First-principles data

Calculations on Sr(PF6)Cl (R3m, rhombohedral) with r2SCAN shifted to the HSE06 gap yield an optical absorption edge at 1 μm⁻¹ (direct transitions only) of 7.66 eV, a calculated absorption onset energy minus bandgap of 0.67 eV, an optical absorption edge at 10 μm⁻¹ (direct transitions only) of 8.26 eV, a direct contribution to the absorption coefficient at 589 nm of 0.00 per μm and a maximum theoretical PV efficiency for a 0.5-micrometer-thick absorber (direct absorption only) of 0.0 %.
Calculations on TlNpO4 (C2/c) with r2SCAN shifted to the HSE06 gap yield an optical absorption edge at 1 μm⁻¹ (direct transitions only) of 3.16 eV, a calculated absorption onset energy minus bandgap of 0.14 eV, an optical absorption edge at 10 μm⁻¹ (direct transitions only) of 3.61 eV, a direct contribution to the absorption coefficient at 589 nm of 0.00 per μm and a maximum theoretical PV efficiency for a 0.5-micrometer-thick absorber (direct absorption only) of 2.6 %.
Calculations on ErI2Br (C2/m) with r2SCAN+rVV10 shifted to the HSE06 gap (remark: 4f levels left out) yield an optical absorption edge at 1 μm⁻¹ (direct transitions only) of 4.18 eV, a calculated absorption onset energy minus bandgap of 0.44 eV, an optical absorption edge at 10 μm⁻¹ (direct transitions only) of 4.41 eV, a direct contribution to the absorption coefficient at 589 nm of 0.00 per μm and a maximum theoretical PV efficiency for a 0.5-micrometer-thick absorber (direct absorption only) of 0.0 %.
With r2SCAN shifted to the HSE06 gap, we obtain for RbIrPbH6 (P3m1) an optical absorption edge at 1 μm⁻¹ (direct transitions only) of 3.14 eV, a calculated absorption onset energy minus bandgap of 0.30 eV, an optical absorption edge at 10 μm⁻¹ (direct transitions only) of 3.30 eV, a direct contribution to the absorption coefficient at 589 nm of 0.00 per μm and a maximum theoretical PV efficiency for a 0.5-micrometer-thick absorber (direct absorption only) of 2.8 %.
With r2SCAN+rVV10 shifted to the HSE06 gap, we obtain for C8H6CrO3 (P2_1/c, monoclinic) an optical absorption edge at 1 μm⁻¹ (direct transitions only) of 4.84 eV, a calculated absorption onset energy minus bandgap of 0.01 eV, an optical absorption edge at 10 μm⁻¹ (direct transitions only) of 4.93 eV, a direct contribution to the absorption coefficient at 589 nm of 0.00 per μm and a maximum theoretical PV efficiency for a 0.5-micrometer-thick absorber (direct absorption only) of 0.0 %.
Calculations on TlPF6 (R-3, rhombohedral) with r2SCAN shifted to the HSE06 gap yield an optical absorption edge at 1 μm⁻¹ (direct transitions only) of 7.42 eV, a calculated absorption onset energy minus bandgap of 0.06 eV, an optical absorption edge at 10 μm⁻¹ (direct transitions only) of 7.49 eV, a direct contribution to the absorption coefficient at 589 nm of 0.00 per μm and a maximum theoretical PV efficiency for a 0.5-micrometer-thick absorber (direct absorption only) of 0.0 %.
Calculations on Na5GdMo4O16 (I4_1/a, tetragonal) with r2SCAN shifted to the HSE06 gap yield an optical absorption edge at 1 μm⁻¹ (direct transitions only) of 5.51 eV, a calculated absorption onset energy minus bandgap of 0.10 eV, an optical absorption edge at 10 μm⁻¹ (direct transitions only) of 5.61 eV, a direct contribution to the absorption coefficient at 589 nm of 0.00 per μm and a maximum theoretical PV efficiency for a 0.5-micrometer-thick absorber (direct absorption only) of 0.0 %.
With r2SCAN shifted to the HSE06 gap, we obtain for LiZr2(AsO4)3 (R-3c, rhombohedral) an optical absorption edge at 1 μm⁻¹ (direct transitions only) of 6.46 eV, a calculated absorption onset energy minus bandgap of 0.59 eV, an optical absorption edge at 10 μm⁻¹ (direct transitions only) of 6.86 eV, a direct contribution to the absorption coefficient at 589 nm of 0.00 per μm and a maximum theoretical PV efficiency for a 0.5-micrometer-thick absorber (direct absorption only) of 0.0 %.
With r2SCAN+U shifted to the HSE06 gap, we obtain for V2OF5 (P1, triclinic) an optical absorption edge at 1 μm⁻¹ (direct transitions only) of 2.96 eV, a calculated absorption onset energy minus bandgap of 0.06 eV, an optical absorption edge at 10 μm⁻¹ (direct transitions only) of 3.39 eV, a direct contribution to the absorption coefficient at 589 nm of 0.00 per μm and a maximum theoretical PV efficiency for a 0.5-micrometer-thick absorber (direct absorption only) of 4.4 %.
Calculations on CdB3O3(OH)5·H2O (P-1, triclinic) with r2SCAN+rVV10 shifted to the HSE06 gap yield an optical absorption edge at 1 μm⁻¹ (direct transitions only) of 6.87 eV, a calculated absorption onset energy minus bandgap of 0.48 eV, an optical absorption edge at 10 μm⁻¹ (direct transitions only) of 7.80 eV, a direct contribution to the absorption coefficient at 589 nm of 0.00 per μm and a maximum theoretical PV efficiency for a 0.5-micrometer-thick absorber (direct absorption only) of 0.0 %.
With r2SCAN shifted to the HSE06 gap, we obtain for HoErO2(CN2) (P3m1, trigonal) (remark: 4f levels left out) an optical absorption edge at 1 μm⁻¹ (direct transitions only) of 6.07 eV, a calculated absorption onset energy minus bandgap of 0.85 eV, an optical absorption edge at 10 μm⁻¹ (direct transitions only) of 6.42 eV, a direct contribution to the absorption coefficient at 589 nm of 0.00 per μm and a maximum theoretical PV efficiency for a 0.5-micrometer-thick absorber (direct absorption only) of 0.0 %.
Calculations on Na3Pm2TmSe6 (C2/m) with r2SCAN+rVV10 shifted to the HSE06 gap (remark: 4f levels left out) yield an optical absorption edge at 1 μm⁻¹ (direct transitions only) of 3.42 eV, a calculated absorption onset energy minus bandgap of 0.85 eV, an optical absorption edge at 10 μm⁻¹ (direct transitions only) of 3.51 eV, a direct contribution to the absorption coefficient at 589 nm of 0.00 per μm and a maximum theoretical PV efficiency for a 0.5-micrometer-thick absorber (direct absorption only) of 1.4 %.
Calculations on Eu2Be2GeO7 (P-42_1m, tetragonal) with r2SCAN shifted to the HSE06 gap yield an optical absorption edge at 1 μm⁻¹ (direct transitions only) of 3.36 eV, a calculated absorption onset energy minus bandgap of 0.01 eV, an optical absorption edge at 10 μm⁻¹ (direct transitions only) of 3.40 eV, a direct contribution to the absorption coefficient at 589 nm of 0.00 per μm and a maximum theoretical PV efficiency for a 0.5-micrometer-thick absorber (direct absorption only) of 1.9 %.
Calculations on Li5NI2 (Immm, orthorhombic) with r2SCAN shifted to the HSE06 gap yield an optical absorption edge at 1 μm⁻¹ (direct transitions only) of 3.70 eV, a calculated absorption onset energy minus bandgap of 0.21 eV, an optical absorption edge at 10 μm⁻¹ (direct transitions only) of 4.16 eV, a direct contribution to the absorption coefficient at 589 nm of 0.00 per μm and a maximum theoretical PV efficiency for a 0.5-micrometer-thick absorber (direct absorption only) of 0.6 %.
With r2SCAN shifted to the HSE06 gap, we obtain for LuAlO3 (Imma, orthorhombic) an optical absorption edge at 1 μm⁻¹ (direct transitions only) of 6.83 eV, a calculated absorption onset energy minus bandgap of 0.54 eV, an optical absorption edge at 10 μm⁻¹ (direct transitions only) of 7.61 eV, a direct contribution to the absorption coefficient at 589 nm of 0.00 per μm and a maximum theoretical PV efficiency for a 0.5-micrometer-thick absorber (direct absorption only) of 0.0 %.
Calculations on KLi2VCl6 (R-3, rhombohedral) with r2SCAN+U+rVV10 shifted to the HSE06 gap yield an optical absorption edge at 1 μm⁻¹ (direct transitions only) of 3.13 eV, a calculated absorption onset energy minus bandgap of 0.16 eV, an optical absorption edge at 10 μm⁻¹ (direct transitions only) of 5.73 eV, a direct contribution to the absorption coefficient at 589 nm of 0.00 per μm and a maximum theoretical PV efficiency for a 0.5-micrometer-thick absorber (direct absorption only) of 1.2 %.
Calculations on C15H14ClN (Cc, monoclinic) with r2SCAN+rVV10 shifted to the HSE06 gap yield an optical absorption edge at 1 μm⁻¹ (direct transitions only) of 3.42 eV, a calculated absorption onset energy minus bandgap of 0.03 eV, an optical absorption edge at 10 μm⁻¹ (direct transitions only) of 3.46 eV, a direct contribution to the absorption coefficient at 589 nm of 0.00 per μm and a maximum theoretical PV efficiency for a 0.5-micrometer-thick absorber (direct absorption only) of 1.4 %.
Calculations on Li3CuO3 (P42/mnm) with r2SCAN shifted to the HSE06 gap yield an optical absorption edge at 1 μm⁻¹ (direct transitions only) of 3.17 eV, a calculated absorption onset energy minus bandgap of 0.24 eV, an optical absorption edge at 10 μm⁻¹ (direct transitions only) of 3.29 eV, a direct contribution to the absorption coefficient at 589 nm of 0.00 per μm and a maximum theoretical PV efficiency for a 0.5-micrometer-thick absorber (direct absorption only) of 2.9 %.
Calculations on RbNaCu2I4 (I222, orthorhombic) with r2SCAN+rVV10 shifted to the HSE06 gap yield an optical absorption edge at 1 μm⁻¹ (direct transitions only) of 4.09 eV, a calculated absorption onset energy minus bandgap of 0.45 eV, an optical absorption edge at 10 μm⁻¹ (direct transitions only) of 4.14 eV, a direct contribution to the absorption coefficient at 589 nm of 0.00 per μm and a maximum theoretical PV efficiency for a 0.5-micrometer-thick absorber (direct absorption only) of 0.0 %.
With r2SCAN+U+rVV10 shifted to the HSE06 gap, we obtain for Sr2CrO3Br (P4/nmm, tetragonal) an optical absorption edge at 1 μm⁻¹ (direct transitions only) of 3.85 eV, a calculated absorption onset energy minus bandgap of 0.11 eV, an optical absorption edge at 10 μm⁻¹ (direct transitions only) of 5.47 eV, a direct contribution to the absorption coefficient at 589 nm of 0.00 per μm and a maximum theoretical PV efficiency for a 0.5-micrometer-thick absorber (direct absorption only) of 0.1 %.
With r2SCAN shifted to the HSE06 gap, we obtain for RbKPuF6 (P-31c, trigonal) an optical absorption edge at 1 μm⁻¹ (direct transitions only) of 6.96 eV, a calculated absorption onset energy minus bandgap of 2.96 eV, an optical absorption edge at 10 μm⁻¹ (direct transitions only) of 7.51 eV, a direct contribution to the absorption coefficient at 589 nm of 0.00 per μm and a maximum theoretical PV efficiency for a 0.5-micrometer-thick absorber (direct absorption only) of 0.0 %.
Calculations on LiMnVF6 (P321, trigonal) with r2SCAN+U shifted to the HSE06 gap yield an optical absorption edge at 1 μm⁻¹ (direct transitions only) of 5.44 eV, a calculated absorption onset energy minus bandgap of 1.75 eV, an optical absorption edge at 10 μm⁻¹ (direct transitions only) of 6.79 eV, a direct contribution to the absorption coefficient at 589 nm of 0.00 per μm and a maximum theoretical PV efficiency for a 0.5-micrometer-thick absorber (direct absorption only) of 0.2 %.
With r2SCAN+rVV10 shifted to the HSE06 gap, we obtain for CuRe2(NH3)4O8 (P-1, triclinic) an optical absorption edge at 1 μm⁻¹ (direct transitions only) of 4.02 eV, a calculated absorption onset energy minus bandgap of 0.15 eV, an optical absorption edge at 10 μm⁻¹ (direct transitions only) of 4.72 eV, a direct contribution to the absorption coefficient at 589 nm of 0.00 per μm and a maximum theoretical PV efficiency for a 0.5-micrometer-thick absorber (direct absorption only) of 0.0 %.
Calculations on KLiScBr5 (C2/c, monoclinic) with r2SCAN+rVV10 shifted to the HSE06 gap yield an optical absorption edge at 1 μm⁻¹ (direct transitions only) of 4.43 eV, a calculated absorption onset energy minus bandgap of 0.13 eV, an optical absorption edge at 10 μm⁻¹ (direct transitions only) of 4.61 eV, a direct contribution to the absorption coefficient at 589 nm of 0.00 per μm and a maximum theoretical PV efficiency for a 0.5-micrometer-thick absorber (direct absorption only) of 0.0 %.
Calculations on KB5O7(OH)2·H2O (P2_1/c, monoclinic) with r2SCAN+rVV10 shifted to the HSE06 gap yield an optical absorption edge at 1 μm⁻¹ (direct transitions only) of 8.53 eV, a calculated absorption onset energy minus bandgap of 0.36 eV, an optical absorption edge at 10 μm⁻¹ (direct transitions only) of 8.97 eV, a direct contribution to the absorption coefficient at 589 nm of 0.00 per μm and a maximum theoretical PV efficiency for a 0.5-micrometer-thick absorber (direct absorption only) of 0.0 %.
Calculations on CaMnO3 (R-3, rhombohedral) with r2SCAN+U shifted to the HSE06 gap yield an optical absorption edge at 1 μm⁻¹ (direct transitions only) of 3.97 eV, a calculated absorption onset energy minus bandgap of 0.10 eV, an optical absorption edge at 10 μm⁻¹ (direct transitions only) of 4.03 eV, a direct contribution to the absorption coefficient at 589 nm of 0.00 per μm and a maximum theoretical PV efficiency for a 0.5-micrometer-thick absorber (direct absorption only) of 0.0 %.
Calculations on SrTi2O5 (Cmcm, orthorhombic) with r2SCAN shifted to the HSE06 gap yield an optical absorption edge at 1 μm⁻¹ (direct transitions only) of 4.00 eV, a calculated absorption onset energy minus bandgap of 0.08 eV, an optical absorption edge at 10 μm⁻¹ (direct transitions only) of 4.55 eV, a direct contribution to the absorption coefficient at 589 nm of 0.00 per μm and a maximum theoretical PV efficiency for a 0.5-micrometer-thick absorber (direct absorption only) of 0.0 %.
With r2SCAN+rVV10 shifted to the HSE06 gap, we obtain for C12H8Br2O (Ccc2, orthorhombic) an optical absorption edge at 1 μm⁻¹ (direct transitions only) of 4.30 eV, a calculated absorption onset energy minus bandgap of 0.11 eV, an optical absorption edge at 10 μm⁻¹ (direct transitions only) of 4.62 eV, a direct contribution to the absorption coefficient at 589 nm of 0.00 per μm and a maximum theoretical PV efficiency for a 0.5-micrometer-thick absorber (direct absorption only) of 0.0 %.
With r2SCAN+rVV10 shifted to the HSE06 gap, we obtain for C7H15N3O5 (P2_1, monoclinic) an optical absorption edge at 1 μm⁻¹ (direct transitions only) of 6.64 eV, a calculated absorption onset energy minus bandgap of 0.00 eV, an optical absorption edge at 10 μm⁻¹ (direct transitions only) of 6.75 eV, a direct contribution to the absorption coefficient at 589 nm of 0.00 per μm and a maximum theoretical PV efficiency for a 0.5-micrometer-thick absorber (direct absorption only) of 0.0 %.
Calculations on Na2NbOF5 (Cm, monoclinic) with r2SCAN shifted to the HSE06 gap yield an optical absorption edge at 1 μm⁻¹ (direct transitions only) of 6.37 eV, a calculated absorption onset energy minus bandgap of 0.06 eV, an optical absorption edge at 10 μm⁻¹ (direct transitions only) of 7.40 eV, a direct contribution to the absorption coefficient at 589 nm of 0.00 per μm and a maximum theoretical PV efficiency for a 0.5-micrometer-thick absorber (direct absorption only) of 0.0 %.
Calculations on CaZrO3 (P4mm) with r2SCAN shifted to the HSE06 gap yield an optical absorption edge at 1 μm⁻¹ (direct transitions only) of 5.70 eV, a calculated absorption onset energy minus bandgap of 0.64 eV, an optical absorption edge at 10 μm⁻¹ (direct transitions only) of 6.35 eV, a direct contribution to the absorption coefficient at 589 nm of 0.00 per μm and a maximum theoretical PV efficiency for a 0.5-micrometer-thick absorber (direct absorption only) of 0.0 %.
With r2SCAN+U shifted to the HSE06 gap, we obtain for Ba2La2CoTe2O12 (R-3, rhombohedral) an optical absorption edge at 1 μm⁻¹ (direct transitions only) of 4.76 eV, a calculated absorption onset energy minus bandgap of 0.75 eV, an optical absorption edge at 10 μm⁻¹ (direct transitions only) of 5.09 eV, a direct contribution to the absorption coefficient at 589 nm of 0.00 per μm and a maximum theoretical PV efficiency for a 0.5-micrometer-thick absorber (direct absorption only) of 0.0 %.